Simulation summary

r²SCAN+rVV10, with faces that a learned potential relaxed and DFT didn't predicts that MgIn2SnSb4 [#111] has an E_form of a 5 nm particle from MLFF-relaxed slabs not re-relaxed in DFT of -0.014 eV/atom. r2SCAN gives the Ti2BN(10-13) surface [#186] a specific surface energy of 2.57 J/m².